Ba3Sc2Bi4 (C2/m), neutral Sc-on-Bi antisite (3-fold site), 27-atom cell; PBEsol (remark: doubtful: the moment doesn't fit the electron count, so bands are partly filled on this k-mesh); calculated E_gap (HOMO-LUMO): 0.000 eV